one-layer MoS2 bearing 2.9 added F atoms per nm², recoil ejection of F from the surface, 5.591 eV F recoil perpendicular to and away from the surface, outermost site, 1 F–Mo surface bond, cell area 1.40 nm², 0 K, one run by r2SCAN molecular dynamics -> strongest attractive force pulling the fluorine atom back towards the surface 3.35 eV/Å, outward z-displacement of F at max. force 0.53 angstrom, exit angle relative to the surface normal as the fluorine breaks free 27 °, parallel kinetic energy E∥ of F on clearing the surface 0.22 eV, Ek(slab) when the F gets clear of the surface 0.53 eV, displacement of the most displaced slab atom as the fluorine atom clears the surface 0.47 angstrom